| compound | symmetry | functional | remark | hole effective mass (harmonic mean over directions) [m₀] |
|---|---|---|---|---|
| Sr$_2$SnTe$_3$Se | Ama2, No. 40 | N12 | doubtful | 0.432 |